Computed values

r2SCAN run on CsLaSe₂ (space group R3̄m) finished: ion-clamped dielectric constant (r²SCAN) = 4.83
r2SCAN run on GaNbO₄ (space group P4̄2₁m) finished: ion-clamped dielectric constant (r²SCAN) = 5.24
r2SCAN run on IrPSe (space group P2₁3) finished: ion-clamped dielectric constant (r²SCAN) = 13.81
r2SCAN run on cubic Na3PSe4 (space group I-43m) finished: ion-clamped dielectric constant (r²SCAN) = 4.70